gaseous AlH2(AsH3), name: (arsine)dihydridoaluminium
functional: ωB97M-V without VV10//ωB97X-D3(BJ)
remark: not checked against measurements
rotationally averaged electronic polarisability in the static limit: 12.7 Å^3

SiGe (F-43m) with Tl on 6.25% of the Ge sites (1.5×10²¹ cm⁻³), ordered alloy, periodic array of neutral dopants, at the undoped r2SCAN lattice, no spin-orbit coupling
functional: DFT (r2SCAN)
remark: not checked against measurements
energy of the L valley above the CBM (undoped): 0.421 eV
dopant-induced change in the L-valley offset from the conduction band edge: 0.038 eV

the gas-phase reaction MoO2Br2 + Si(OOH)(OSiH3)3 → MoO(OOSi(OSiH3)3)(OH)Br2, second reactant: a molecular model of a hydroperoxide; surface modeled: silica
functional: ωB97X-D3(BJ)
remark: another of the model's groups binds in the highest saddle, which may lie too low
entropy of the singlet transition state relative to the separated reactants at 298 K and 1 bar: -215.3 J/(mol K)
ZPE contribution to ΔH‡ relative to the separated reactants on the singlet surface: -6.4 kJ mol⁻¹

the gas-phase reaction LaCp3(PMe3) → LaCp3 + PMe3
functional: a collision-limit estimate on r2SCAN-D4//PBE0-D3(BJ)
remark: not checked against measurements
log10 k_∞ (s⁻¹), upper bound, 200 °C: 9.4
log10 k_∞ (s⁻¹), upper bound, 300 °C: 11.0
log10 k_∞ (s⁻¹), upper bound, 400 °C: 12.2